DFT results

When ordered Sc0.125In0.75Ga0.125N (P3m1, #156) is calculated with PBEsol (remark: without LO-TO splitting), the highest phonon wavenumber at q = 0 (without LO–TO splitting) is 656 1/cm.
We ran PET-OMat-S (machine-learned potential) on InAuNiSn (P3m1, #156) (remark: without LO-TO splitting) and found that its highest phonon wavenumber at q = 0 (without LO–TO splitting) is 215 1/cm.
We ran HSE06 on CaPd3B (P4mm) (+4.5% shear strain between [001] and [110]) (remark: without LO-TO splitting) and found that its highest phonon wavenumber at q = 0 (without LO–TO splitting) is 480 1/cm.
When PtS (P42/mmc) is calculated with WC (remark: without LO-TO splitting), the highest phonon wavenumber at q = 0 (without LO–TO splitting) is 472 1/cm.
When GeTe2 (Fdd2, #43) (under biaxial strain of -1.5% in the (001) plane) is calculated with PBEsol (remark: without LO-TO splitting), the highest phonon wavenumber at q = 0 (without LO–TO splitting) is 254 1/cm.
We ran SevenNet-l3i5 (machine-learned potential) on cubic antiperovskite Sr3GeO (keeping the Sr3SnO lattice) (remark: without LO-TO splitting) and found that its highest phonon wavenumber at q = 0 (without LO–TO splitting) is 239 1/cm.
We ran rVV10 on Ge6SSeTe4 (P3m1) (-2% biaxial strain in the (0001) plane) (remark: without LO-TO splitting) and found that its highest phonon wavenumber at q = 0 (without LO–TO splitting) is 227 1/cm.
We ran r²SCAN on KLi2P (Fm-3m, #225) (remark: without LO-TO splitting) and found that its highest phonon wavenumber at q = 0 (without LO–TO splitting) is 284 1/cm.
When KTlI2 (R3m) (+3% uniaxial strain along [11-20]) is calculated with WC (remark: without LO-TO splitting), the highest phonon wavenumber at q = 0 (without LO–TO splitting) is 112 1/cm.
We ran PBEsol on Cs3Au2I (Immm) (-1% uniaxial strain along [001]) (remark: without LO-TO splitting) and found that its highest phonon wavenumber at q = 0 (without LO–TO splitting) is 85 1/cm.
When Ca2AuBi (Fm-3m, #225) (under biaxial strain of -1.5% in the (001) plane) is calculated with HSE06 (remark: without LO-TO splitting), the highest phonon wavenumber at q = 0 (without LO–TO splitting) is 181 1/cm.
When CsAgI2 (P4/nmm) is calculated with PET-MAD-S 1.6 (machine-learned potential) (remark: without LO-TO splitting), the highest phonon wavenumber at q = 0 (without LO–TO splitting) is 131 1/cm.